First-principles data

| crystal | symmetry | theory | remark | energy of formation [eV/atom] |
|---|---|---|---|---|
| K3NiO2 | P42/mnm | mBEEF | - | -1.20 |
| ordered CdSe0.25S0.25Te0.5 | I-4 | r²SCAN | - | -0.65 |
| Ag3LaZr2 | P4/mmm | BEEF-vdW | - | -0.01 |
| Pd2AuAl | P4/mmm | AM05 | - | -0.62 |
| Mn5PtPdNi3 | Amm2 | GGA-PBEsol | - | 0.00 |
| Ag3Sn5 | Cm | HSE | - | 0.13 |
| Au3GaTe4 | I-42m | PET-OMat-S (machine-learned potential) | - | -0.16 |
| tungsten digermanide (WGe2) | P6_222 | r²SCAN | - | 0.22 |
| Sc4CoAu2Ga | R-3m | LDA | doubtful: it includes the strain energy of another functional's geometry | -0.67 |
| CH3GeNO | Pnma | rVV10 | - | -0.23 |
| ordered Mg0.5Cd0.5BeTe2 | P3m1 | r2SCAN+D3(BJ) | doubtful: it includes the strain energy of another functional's geometry | -0.52 |
| MgLa2FeS6 | R-3 | BEEF-vdW | doubtful: it includes the strain energy of another functional's geometry | -1.41 |
| GeH4 | I-43m | RPA@r2SCAN | - | 0.11 |
| NiPtIr12 | P-1 | HSE | - | 0.03 |
| ZrNbSnS6 | P3m1 | optPBE-vdW | doubtful: it includes the strain energy of another functional's geometry | -1.10 |
| ordered NaSbSe0.5S1.5 | R-3m | LDA | doubtful: it includes the strain energy of another functional's geometry | -0.77 |
| Al8Pb | I4/mmm | SCAN+rVV10 | - | 0.11 |
| Ga6Te2Se3S | P3m1 | PBEsol+D3(BJ) | doubtful: it includes the strain energy of another functional's geometry | -0.41 |
| CaMgTa4O10 | Amm2 | GGA-PBEsol | - | -2.55 |
| ScFe2CoC | P4/mmm | rVV10 | doubtful: it includes the strain energy of another functional's geometry | -0.21 |
| SrNiBr6 | R-3 | HSE | - | -0.98 |
| BaCu2BiSb | Pmmn | N12 | doubtful: it includes the strain energy of another functional's geometry | -0.42 |
| Li2Ba2SbBi | P-6m2 | GGA-PBEsol | - | -0.92 |
| Zr5O8 | R-3m | WC | doubtful: it includes the strain energy of another functional's geometry | -3.10 |
| TiFe4Zn | F-43m | PET-OMat-S (machine-learned potential) | - | -0.16 |
| IrNi6Cu5 | Immm | GGA-PBEsol | - | 0.05 |
| cesium tetrafluoromanganate(II) (Cs2MnF4) | I4/mmm | OFR2 | doubtful: it includes the strain energy of another functional's geometry | -2.64 |
| LiZrPdGa | P-43m | HSE | doubtful: it includes the strain energy of another functional's geometry | -0.61 |
| NaAg3HfTe4 | P-43m | HSE | - | -0.64 |
| Rh4PtSi2 | R-3m | r²SCAN | - | -0.49 |
| Cs2CaMn2Te4 | C2/m | r²SCAN | - | -1.23 |
| ReMoSe4 | Cmmm | GGA-PBEsol | - | -0.09 |